Simulation summary

Crystal  Space group  System  Functional  Result
VTe2  C2/m  V 2p XPS peak, reference: vanadium, in space group 229  r2SCAN meta-GGA  electron binding energy with the Fermi level taken as zero 511.74 eV; core-level binding energy shift -0.36 eV; initial-state CLS 0.44 eV; final-state contribution to the CLS -0.80 eV
Zr4N  Cmce  -  r2SCAN meta-GGA  0 K compliance matrix element S11 5.21 1/TPa; 0 K compliance matrix element S22 5.13 1/TPa; 0 K compliance matrix element S33 6.37 1/TPa; 0 K compliance matrix element S12 -0.94 1/TPa; 0 K compliance matrix element S13 -2.17 1/TPa; 0 K compliance matrix element S23 -0.92 1/TPa